scandium tin bismuth nitride Sc4SnBiN2 in P-6m2, neutral bismuth-on-tin antisite defect, periodic cell with 32 atoms | r2SCAN+SOC | density of states within about 0.4 eV of the Fermi level 0.454 states/eV per atom
Pd-Au-Cu-Sn compound PdAuCuSn4 in P2/m | HSE12s | density of states within about 0.4 eV of the Fermi level 0.323 states/eV per atom
ScPdNi2 in P4/mmm, Au substituting for Pd, 1 in 8 | EV93 | density of states within about 0.4 eV of the Fermi level 0.831 states/eV per atom | largest spin moment on one atom 0.245 μB
titanium silicide Ti8Si in I4/mmm, (100)-oriented surface, d_slab = 8.6 Å | r2SCAN | work function 3.62 eV
In2SbBi in P-4m2, Mg substituting for In, 1 in 16 | PET-MAD-S 1.6 (machine-learned potential) | substitution energy -0.05 eV
Mg2SiO4 in I4_1/amd, arsenic incorporated on the magnesium sublattice, 1 in every 8 substituted | r2SCAN | net spin moment of the cell 0.999 μB | largest spin moment on one atom 0.334 μB
Hf2Au3, (110) film, about 7 Å thick, with Ag for the outermost Au | HSE06 | work function 4.41 eV
Cs2KLi3Se3O12 in Imm2 | r2SCAN | formation energy -1.53 eV/atom
Ca3N in P63/mcm, neutral N vacancy, 24-atom cell, Ca-rich | r2SCAN | formation energy 0.15 eV
Mo3VS6Se2 in P-6m2, neutral Mo-on-S antisite (site 2 of 3), 36-atom cell | HSEsol (remark: doubtful: the moment doesn't fit the electron count, so bands are partly filled on this k-mesh) | calculated gap between filled and empty levels 0.000 eV | net spin moment of the cell 3.501 μB | largest spin moment on one atom 2.124 μB
MgZn5S5Te in P3m1, neutral zinc-on-magnesium antisite defect, 48-atom cell, chemical potentials of the pure elements | MACE-MPA-0 (machine-learned potential) | formation energy 1.13 eV
Mo-Pt compound Mo5Pt4 in I4/mmm, (110)-oriented surface, d_slab = 11.8 Å | HSE06 | calculated band gap 0.00 eV